| formula | space group | system | theory | film's refractive index n at 193 nm | film's extinction coefficient k at 193 nm |
|---|---|---|---|---|---|
| TaLuPbCaO6 | P21, monoclinic | gap: HSE06, wavelength: 193, period: 100, width: 30, height: 150 | r²SCAN with the gap of HSE06, with independent particles | 2.64 | 1.39 |
| V2Cu2O7 | P21/c, monoclinic | gap: HSE06, wavelength: 193, period: 100, width: 30, height: 150 | r²SCAN+U with the gap of HSE06, with independent particles | 2.25 | 1.18 |
| GeSeS | P21/c, monoclinic | gap: HSE06, wavelength: 193, period: 100, width: 30, height: 150 | r²SCAN with the gap of HSE06, with independent particles | 2.39 | 1.52 |
| Pb2ScSbO6 | R3 | gap: HSE06, wavelength: 193, period: 100, width: 30, height: 150 | r²SCAN with the gap of HSE06, with independent particles | 2.18 | 1.27 |